## amorphous oxide of In and Ga in the atomic ratio 1:1, Ga atom (bonded to 4 O; 3.54 Å from the defect) at an O vacancy (charge +2; the missing O was bonded to 2 In and 2 Ga; nearest metals Ga at 2.0 Å, Ga at 2.1 Å, In at 2.4 Å, In at 2.5 Å and Ga at 3.2 Å)
HSE06 on r2SCAN geometries results
remark: such values missed their lab check; a learned potential made the glass
⁷¹Ga QCC (C_Q): -17.9 MHz

## amorphous In-Ga oxide (In:Ga = 1:2), Ga atom (bonded to 4 O; 3.54 Å from the defect) at interstitial H (charge -1; as H on metal; nearest metals In at 1.8 Å, In at 2.0 Å, Ga at 2.7 Å, Ga at 2.9 Å and Ga at 3.0 Å)
DFT (r2SCAN) results
remark: such values missed their lab check; a learned potential made the glass; usually not the lowest form at this charge
⁷¹Ga QCC (C_Q): 25.7 MHz
asymmetry parameter η of the electric field gradient tensor: 0.53

## amorphous Ga2O3, Ga atom (bonded to 5 O; 3.06 Å from the defect) at interstitial H (charge +1; as a hydroxyl; nearest metals Ga at 2.3 Å, Ga at 2.3 Å, Ga at 2.5 Å, Ga at 2.5 Å and Ga at 3.1 Å)
LAK on r2SCAN geometries results
remark: such values missed their lab check; a learned potential made the glass
⁷¹Ga QCC (C_Q): -19.2 MHz

## amorphous oxide of Ga and Zn in the atomic ratio 2:1, Ga atom (bonded to 4 O; 3.08 Å from the defect) at an O vacancy (charge 0; the missing O was bonded to 2 Ga and 1 Zn; nearest metals Zn at 1.5 Å, Ga at 1.6 Å, Ga at 1.8 Å, Ga at 3.1 Å and Ga at 3.3 Å)
LAK on r2SCAN geometries results
remark: such values missed their lab check; a learned potential made the glass
⁷¹Ga QCC (C_Q): -22.4 MHz

## amorphous In-Ga-Zn-O (In:Ga:Zn = 2:3:1), Ga atom (bonded to 3 O and 1 H; to 4 O without the defect; 1.56 Å from the defect) at an O vacancy with one H 2.9 Å away (charge -1; as H on metal; the missing O was bonded to 1 In and 2 Ga; the metals nearest to the vacant site are Ga at 1.4 Å, Ga at 1.6 Å, In at 2.2 Å, Ga at 2.8 Å and Ga at 3.5 Å)
HSE06 on r2SCAN geometries results
remark: such values missed their lab check; a learned potential made the glass; metals trap two of the electrons, and in HSE06 such forms are almost never as stable as charge +1
⁷¹Ga QCC (C_Q): -13.5 MHz

## amorphous oxide of In and Ga in the atomic ratio 1:5, Ga atom (bonded to 5 O; 3.46 Å from the defect) at interstitial H (charge -1; as a hydroxyl; nearest metals Ga at 2.3 Å, Ga at 2.7 Å, Ga at 2.7 Å, Ga at 2.7 Å and In at 2.8 Å)
HSE06 on r2SCAN geometries results
remark: such values missed their lab check; a learned potential made the glass; metals trap two of the electrons, and in HSE06 such forms are almost never as stable as charge +1; includes a lasting rearrangement of the glass
⁷¹Ga QCC (C_Q): 26.1 MHz

## amorphous Ga-Zn oxide (Ga:Zn = 1:1), Ga atom (bonded to 4 O; 3.82 Å from the defect) at an O vacancy (charge 0; the missing O was bonded to 1 Ga and 3 Zn; nearest metals Zn at 1.6 Å, Zn at 1.6 Å, Zn at 1.9 Å, Ga at 2.2 Å and Ga at 3.2 Å)
LAK on r2SCAN geometries results
remark: such values missed their lab check; a learned potential made the glass
⁷¹Ga QCC (C_Q): 14.7 MHz

## amorphous In-Ga-Zn oxide (In:Ga:Zn = 3:2:1), Ga atom (neighbours O at 1.85, 1.91, 1.99, 2.00 and 2.02 Å; nearest metal In at 3.04 Å; 2.62 Å from the defect) at interstitial H (charge +1; as a hydroxyl; nearest metals In at 2.6 Å, In at 2.6 Å, Ga at 2.6 Å, Ga at 2.7 Å and In at 3.0 Å)
DFT (r2SCAN) results
remark: such values missed their lab check; a learned potential made the glass
⁷¹Ga QCC (C_Q): -14.5 MHz
asymmetry parameter η of the electric field gradient tensor: 0.86

## amorphous oxide of Ga and Zn in the atomic ratio 5:1, Ga atom (bonded to 5 O; 2.56 Å from the defect) at interstitial H (charge -1; as a hydroxyl; nearest metals Ga at 2.3 Å, Ga at 2.5 Å, Ga at 2.6 Å, Zn at 2.7 Å and Ga at 2.9 Å)
HSE06 on r2SCAN geometries results
remark: such values missed their lab check; a learned potential made the glass; metals trap two of the electrons
⁷¹Ga QCC (C_Q): -13.8 MHz

## amorphous In-Ga-Zn-O (In:Ga:Zn = 1:2:1), Ga atom (bonded to 4 O; 3.27 Å from the defect) at interstitial H (charge +1; as a hydroxyl; nearest metals Ga at 2.3 Å, Ga at 2.6 Å, In at 2.7 Å, Ga at 2.8 Å and In at 3.0 Å)
DFT (r2SCAN) results
remark: such values missed their lab check; a learned potential made the glass
⁷¹Ga QCC (C_Q): 23.9 MHz
asymmetry parameter η of the electric field gradient tensor: 0.74

## amorphous In-Ga-Zn-O (In:Ga:Zn = 1:3:2), Ga atom (bonded to 4 O at 1.83 to 1.90 Å), defect-free, quenched sample 6
r2SCAN with semicore states results
remark: such values missed their lab check; a learned potential made the glass
⁷¹Ga QCC (C_Q): 13.4 MHz

## amorphous In-Ga-Zn-O (In:Ga:Zn = 1:4:1), Ga atom (bonded to 5 O; 3.66 Å from the defect) at interstitial H (charge +1; as a hydroxyl; nearest metals Ga at 2.4 Å, Ga at 2.4 Å, Ga at 2.8 Å, Zn at 3.0 Å and Ga at 3.1 Å)
HSE06 on r2SCAN geometries results
remark: such values missed their lab check; a learned potential made the glass
⁷¹Ga QCC (C_Q): 19.8 MHz

## amorphous Ga-Zn oxide (Ga:Zn = 1:2), Ga atom (bonded to 4 O; 3.70 Å from the defect) at an O vacancy with one H 2.4 Å away (charge -1; as H on metal; the missing O was bonded to 1 Ga and 3 Zn; the metals nearest to the vacant site are Zn at 1.6 Å, Ga at 1.8 Å, Zn at 2.0 Å, Zn at 2.5 Å and Zn at 3.5 Å)
DFT (r2SCAN) results
remark: such values missed their lab check; a learned potential made the glass; metals trap two of the electrons, and in HSE06 such forms are almost never as stable as charge +1
⁷¹Ga QCC (C_Q): -20.1 MHz
asymmetry parameter η of the electric field gradient tensor: 0.80

## amorphous oxide of In and Ga in the atomic ratio 2:1, Ga atom (bonded to 4 O at 1.85 to 1.96 Å), defect-free, quenched sample 8
LAK on r2SCAN geometries results
remark: such values missed their lab check; a learned potential made the glass
⁷¹Ga QCC (C_Q): 17.5 MHz